W substituting for Ta (W_Ta) in Ta2PdS6 (C2/m) (1 in 6) was studied in r2SCAN+SOC (remark: doubtful: it includes the strain energy of another functional's geometry), where its substitution energy equals 2.0 eV.
Within MS-B86bl, I substituting for Se (I_Se) in W3Se2Te4 (P-6m2) (1 in 8) (remark: doubtful: it includes the strain energy of another functional's geometry) is found to have a substitution energy of 2.1 eV.
Within PET-OMAD-S (machine-learned potential), Cu substituting for Ta (Cu_Ta) (site 1 of 2) in 6R-tantalum(IV) sulfide (1 in 8) (remark: doubtful: it includes the strain energy of another functional's geometry) is found to have a substitution energy of 3.9 eV.
Within HSE06, Rh substituting for Co in HfCo4Ag (F-43m) (1 in 16) (remark: doubtful: the cell isn't fully relaxed) is found to have a substitution energy of -0.9 eV.
Within MACE-MPA-0 (machine-learned potential), Sn substituting for Al (Sn_Al) in YGaAl2 (P4/mmm) (1 in 16) is found to have a substitution energy of 0.1 eV.
Sc substituting for Ni (Sc_Ni) in nickel disilicide (NiSi2) (Fm-3m) (1 in 8) was studied in PBEsol, where its substitution energy equals 2.5 eV.
Cd substituting for In in LiCuIn2Se4 (I-42m) (1 in 8) was studied in vdW-DF2 (remark: doubtful: it includes the strain energy of another functional's geometry), where its substitution energy equals 0.4 eV.
Cd substituting for Mg (Cd_Mg) (14-fold site) in Mg8YZn4 (I4/mmm) (1 in 32) was studied in PET-OMAD-S (machine-learned potential), where its substitution energy equals -0.2 eV.
Zr substituting for Al in WAl12 (Im-3) (1 in 24) was studied in rev-vdW-DF2 (remark: doubtful: it includes the strain energy of another functional's geometry), where its substitution energy equals 0.0 eV.
Na substituting for Si (Na_Si) in zinc silicate (Zn2SiO4) (I-42d) (1 in 6) was studied in PET-OMat-S (machine-learned potential), where its substitution energy equals 10.4 eV.
Within LDA, Sr substituting for Rb in Rb2LiInF6 (Fm-3m) (1 in 8) (remark: doubtful: it includes the strain energy of another functional's geometry) is found to have a substitution energy of -0.4 eV.
Cl substituting for S (Cl_S) (site 1 of 3) in HfSn3S4Se4 (P1) (1 in 12) was studied in SCAN+rVV10 (remark: doubtful: it includes the strain energy of another functional's geometry), where its substitution energy equals -0.9 eV.
Within BEEF-vdW, Sr substituting for La in LaIrPdAs2 (P4/nmm) (1 in 8) is found to have a substitution energy of 1.1 eV.
Within r2SCAN+rVV10, Mo substituting for Sr (Mo_Sr) (12-fold site) in n = 2 Ruddlesden–Popper Sr3Ti2O7 (1 in 12) (remark: doubtful: it includes the strain energy of another functional's geometry) is found to have a substitution energy of 7.4 eV.
Sb substituting for Te (Sb_Te) (site 1 of 3) in Cd6STe5 (C222) (1 in 20) was studied in HSE06 (remark: doubtful: it includes the strain energy of another functional's geometry), where its substitution energy equals 2.0 eV.
Within r2SCAN, Ir substituting for Cr in Cr3Si (Pm-3n) (1 in 24) is found to have a substitution energy of 0.3 eV.
N substituting for C (N_C) (site 5 of 5) in silicon carbide (SiC) (P3m1) (1 in 20) was studied in PET-OMAD-S+D3(BJ) (machine-learned potential), where its substitution energy equals -1.6 eV.
Al substituting for Co (Al_Co) in Mg2RuCoSb2 (C2/c) (1 in 4) was studied in BEEF-vdW (remark: doubtful: it includes the strain energy of another functional's geometry), where its substitution energy equals 0.4 eV.
Within GAM, Sn substituting for As (Sn_As) (site 3 of 5) in Ga6PAs5 (Pm) (1 in 10) (remark: doubtful: it includes the strain energy of another functional's geometry) is found to have a substitution energy of 1.7 eV.
Mg substituting for Ta (Mg_Ta) in B1 tantalum monocarbide (1 in 16) was studied in optPBE-vdW (remark: doubtful: it includes the strain energy of another functional's geometry), where its substitution energy equals 1.4 eV.
Within PBEsol, Cd substituting for Ag (Cd_Ag) in Zr2AgIn (P4/mmm) (1 in 8) is found to have a substitution energy of -0.1 eV.
Within HSE06, Si substituting for Ga (Si_Ga) in La4GaSn3 (Pmm2) (1 in 4) is found to have a substitution energy of 0.0 eV.
Br substituting for S (Br_S) (site 2 of 2) in Y4CSeS2 (P2/m) (1 in 8) was studied in PBEsol, where its substitution energy equals 0.9 eV.
Within LDA, Ga substituting for Zn (Ga_Zn) in antiperovskite Ni3ZnC (1 in 8) (remark: doubtful: it includes the strain energy of another functional's geometry) is found to have a substitution energy of -0.4 eV.